Computed values

Task: estimate the HSE06 result for N-site C (C(N)) (site 1 of 4) in orthorhombic ordered Sc0.875Al0.125N (space group Pmmm, #47) (substitution level 1/16).
Answer: energy of substitution 4.41 eV

Task: estimate the SevenNet-0 (machine-learned potential) result for O-site F (F(O)) in infinite-layer CuO2Sr (space group P4/mmm, #123) (substitution level 1/16).
Answer: energy of substitution -1.55 eV

Q: What does PBEsol give for Al-site Cd (Cd(Al)) in monoclinic scandium indium aluminum nitride (ScInAl2N4) (space group C2/m, #12) (substitution level 1/8) (remark: doubtful)?
A: The energy of substitution is 5.27 eV.

Task: estimate the MACE-MPA-0 (machine-learned potential) result for Ni substituting for Fe in FePd3 (space group I4/mmm) (1 in 8).
Answer: energy of substitution 0.47 eV

Q: What does HSE06 give for Zr-site Bi (Bi(Zr)) (site 1 of 2) in rhombohedral zirconium tin sulfide (Zr4SnS8) (space group R-3m, #166) (substitution level 1/8)?
A: The energy of substitution is 4.01 eV.

Q: What does HSE06 give for Al-site Ga (Ga(Al)) in trigonal ordered Hf0.5Ti1.5Al (space group P-3m1, #164) (substitution level 1/12)?
A: The energy of substitution is -0.22 eV.

Q: What does r2SCAN give for Co-site Pt (Pt(Co)) in tetragonal intermetallic MnCoPdNi (space group P4_2/mmc, #131) (substitution level 1/8)?
A: The energy of substitution is -0.80 eV.

Task: estimate the PBEsol result for Mo-site Ge (Ge(Mo)) in trigonal molybdenum nitride (MoN) (space group P3m1, #156) (substitution level 1/18).
Answer: energy of substitution 2.34 eV

Task: estimate the OFR2 result for Zn-site Li (Li(Zn)) (site 3 of 5) in monoclinic CdSe3Te3Zn5 (space group Cm, #8) (substitution level 1/15) (remark: doubtful: it includes the strain energy of another functional's geometry).
Answer: energy of substitution -0.20 eV

Task: estimate the PET-OMAD-S (machine-learned potential) result for Pt substituting for Ir in IrPd3Al4 (space group R3) (1 in 4).
Answer: energy of substitution -0.56 eV

Q: What does HSE06 give for Tl-site Cs (Cs(Tl)) (4-fold site) in monoclinic thallium zirconium sulfide (Tl4ZrS4) (space group C2/m, #12) (substitution level 1/12) (remark: doubtful: it includes the strain energy of another functional's geometry)?
A: The energy of substitution is -1.26 eV.

Q: What does r2SCAN give for Al-site Sb (Sb(Al)) (6-fold site) in delta-Al3Ni2 (substitution level 1/18) (remark: doubtful)?
A: The energy of substitution is 1.42 eV.

Task: estimate the rev-vdW-DF2 result for Zn substituting for Ga in In2GaP3 (space group P21) (1 in 4) (remark: doubtful: it includes the strain energy of another functional's geometry).
Answer: energy of substitution 0.79 eV

Task: estimate the r2SCAN+rVV10 result for Sb-site P (P(Sb)) (site 2 of 3) in trigonal SbTe (space group P-3m1, #164) (substitution level 1/24).
Answer: energy of substitution 0.89 eV

Q: What does HSE06 give for Mg-site Bi (Bi(Mg)) in orthorhombic magnesium copper tin sulfide (MgCuSnS4) (space group Imma, #74) (substitution level 1/4) (remark: doubtful: it includes the strain energy of another functional's geometry)?
A: The energy of substitution is 0.70 eV.

Q: What does PET-MAD-S 1.6 (machine-learned potential) give for Se-site Br (Br(Se)) (site 2 of 6) in trigonal HfSe6Te2Zr3 (space group P3m1, #156) (substitution level 1/18) (remark: doubtful: it includes the strain energy of another functional's geometry)?
A: The energy of substitution is -0.03 eV.